Calculated properties

When the elementary step Hf(NH3)I3* → Hf(NH3)I2* + I* at the Hf/N-terminated (100) surface of HfN is calculated with rev-vdW-DF2 (remark: this method puts whole depositions too far uphill), the reaction energy (each species adsorbed separately) is 0.10 eV.

We ran r2SCAN+rVV10 on the reaction Y-O + HCl → Y-Cl + H-O of one molecule with one Y-O bond in Y2O3 in non-crystalline form (for one 2.16 Å Y–O linkage taken as typical, its attacked Y having 5 bonds to O and its outgoing O bridging 4 Y at 103°, 116° and 137° to the linkage) (remark: this method missed its lab check on reaction energies; a learned potential made the glass; other bonds change too; the search is unsure in glasses with a metal; the molecule falls apart with no barrier; the attacked bond doesn't fully break; includes a lasting rearrangement of the glass) and found that its reaction energy (from the free gas and the empty glass, negative if favourable) is -0.38 eV.

We ran HSE06 ΔSCF on r2SCAN+rVV10 geometries on an In atom (bonded to 3 C, and to O of the surface) of intact adsorbed InMe3 on amorphous HfO2 with a surface fluorine density of 6.7 nm⁻² (adsorption density 0.84 nm⁻²) (remark: its lab check passed, but had no case like this; one small patch, and a learned potential made the glass; the surface is metastable, as it has a lower form; its calibration, in a metal, may not carry over) and found that its core-level In 3d5/2 binding energy (from the vacuum level of the adsorbate-free surface, calibrated to one measured line) is 450.00 eV.

When the bimolecular gas-phase exchange SiHCl2CH2CH3 + Zn(C2H5)2 → SiCl2(CH2CH3)2 + ZnH(C2H5) is calculated with ωB97X-D3(BJ), the Si-H distance (reacting bond in the first reactant) is 1.48 Å, the Si-H Mayer bond order (reacting bond in the first reactant) is 0.95, the Hirshfeld charge on the Si in the first reactant is 0.36 e, the Zn-C distance (reacting bond in the second reactant) is 1.96 Å, the Zn-C Mayer bond order (reacting bond in the second reactant) is 0.97 and the Hirshfeld charge on the Zn in the second reactant is 0.48 e.

We ran PBEsol on HSE06 geometries on the Mn_Si defect in zinc-blende Si0.5Ge0.5 in F-43m (an ordered alloy, charge -1, spin 2, about Cs symmetry, nucleus: Si with 4 Ge at 2.37 to 2.41 Å, 3.95 Å from the atom with the most spin, mean of 2 alike) (remark: may be spin-contaminated) and found that its net spin on the atom (in its Voronoi cell) is 0.016 electrons.

When layered hexagonal (held flat) ZnO with Cd on 25% of the cation sites (clamped to the wurtzite phase's (0001) plane at -3% biaxial strain, one quasi-random Zn36Cd12O48 cell) is calculated with LDA (remark: not checked against measurements), the energy relative to the wurtzite film is 343.0 meV per formula unit.

We ran HSE06 on the (C_i + S_C) complex in 4H-silicon carbide (4H polytype, charge +1, spin 1/2, on the hexagonal site of C, about C1 symmetry, nucleus: Si with 4 C at 1.86 to 1.89 Å, 2.25 Å from the atom with the most spin) (remark: the isotropic part lacks core polarization) and found that its isotropic ²⁹Si hyperfine coupling a is -26.4 MHz and its axial ²⁹Si hyperfine coupling b (A∥ = a + 2b) is -2.11 MHz.

When vacancy-mediated migration of Fe in rhodium aluminide in Pm-3m (at a Rh lattice site with a paired Rh vacancy, rich limits bounded by the pure elements or by spontaneously forming vacancies, no competing compounds included) is calculated with optB86b-vdW on r2SCAN geometries (remark: the same calculation in r2SCAN missed its lab check; an upper bound; diffusion in real samples may be far faster), the activation energy of diffusion with equilibrium vacancies (Rh-rich) is 5.59 eV and the activation energy of diffusion with equilibrium vacancies (Al-rich) is 3.86 eV.

We ran transition-state theory on rev-vdW-DF2//r2SCAN+rVV10 on the reaction N-TaCl4* + NH2 → N-TaCl3(NH2)* + Cl (ligand's substitution by a radical; following N-H* + TaCl5 → N-TaCl4* + HCl; the grafted Ta is bonded to one N of the surface) on θ-TaN(0001), with a full layer of NH in the places of the next N (0.89 nm² surface cell) (remark: not checked against measurements; its electronic state is in doubt; the products lie above the transition state) and found that its log10 of the rate constant of crossing the barrier in s⁻¹ (from the adsorbed state, 100 °C) is 7.4, its log10 of the rate constant of crossing the barrier in s⁻¹ (from the adsorbed state, 200 °C) is 8.4, its log10 of the rate constant of crossing the barrier in s⁻¹ (from the adsorbed state, 300 °C) is 9.1 and its log10 of the rate constant of crossing the barrier in s⁻¹ (from the adsorbed state, 400 °C) is 9.6.

We ran HSE06 ΔSCF on r2SCAN+rVV10 geometries on a Cl atom (in Cl2Si; bonded to Si; accepting an H bond from O; Cl-Si 2.23 Å) of the adsorbed product of the step O-H* + O-SiCl3* → (O)2SiCl2* + HCl (earlier: SiCl4 binds at O-H and loses Cl as HCl) on α-Al2O3 (0001) (hydroxylated, bridging OH: 15.3 nm⁻²) (adsorption density 0.73 nm⁻²) (remark: its lab check passed, but had no case like this; the product may have lower forms) and found that its core-level Cl 2p3/2 binding energy (from the vacuum level of the adsorbate-free surface, calibrated to one measured line) is 202.59 eV.

We ran DD-r2SCAN on Li on Ga's site next to interstitial H in β-Ga2O3 in C2/m (on the Ga site with 4 O neighbours at a mean 1.84 Å, net spin 2 μB at charge +1 and 1 μB at charge 0) (remark: the host also self-traps holes; such values missed their lab check) and found that its vertical emission energy if radiative (hole capture at charge 0) is 0.54 eV and its vertical photoionization energy (hole release from charge +1) is 3.30 eV.

We ran optB88-vdW//rev-vdW-DF2 on AlH2* + CuI* → AlH2I* + Cu* over Al/Cu-terminated η2-CuAl(001), axes labelled so that b < c < a (remark: the same calculation in rev-vdW-DF2 missed its lab check; the saddle is only one stage's, and another may be higher; DFT didn't follow the whole path) and found that its activation barrier from the separately adsorbed reactants is 0.47 eV.

We ran PBEsol + non-self-consistent spin-orbit coupling on rescaled r2SCAN geometries on Al3Pt2 in P-3m1 (remark: not checked against measurements) and found that its bulk ballistic conductance per area at 300 K (along [1-210]) is 0.478 ×10¹⁵ S/m².

When an ordered monolayer of the phosphonic acid C18H39O3P (R-PO(OH)2 → RPO3H* + H*, R = octadecyl, H* on a surface anion) on bare hex-La2O3(0001) (Γ = 2.99 molecules nm⁻², 2/cell) is calculated with BEEF-vdW on rev-vdW-DF2 geometries (remark: this kind of calculation missed its lab check; such changes were mostly too negative; protons moved, so the layer isn't quite the equation's product; includes a rearrangement of the surface), the change in work function on coating (the step in the vacuum level, with no band bending) is -0.40 eV.

When gaseous RuFCl3 (name: trichlorofluororuthenium) is calculated with binary-encounter-Bethe (BEB) theory on G0W0 levels//ωB97X-D3(BJ) (remark: not checked against measurements; a ground state's spin is unsure), the total electron-impact ionization cross section at 100 eV is 15.7 Å², the total electron-impact ionization cross section at 200 eV is 12.8 Å², the total electron-impact ionization cross section at 500 eV is 7.62 Å² and the total electron-impact ionization cross section at 1000 eV is 4.65 Å².

When CNH2(a) → CNH(a) + H(a) on the Si-terminated (110) face of Mo5Si3 is calculated with harmonic transition-state theory on r2SCAN+rVV10//rev-vdW-DF2 (remark: the same calculation in rev-vdW-DF2 missed its lab check on barriers), the log10 of the forward rate constant in s⁻¹ (200 °C) is -2.6, the log10 of the forward rate constant in s⁻¹ (300 °C) is 0.0, the log10 of the forward rate constant in s⁻¹ (400 °C) is 1.9 and the log10 of the backward rate constant in s⁻¹ (300 °C, per site at unit coverages) is 2.3.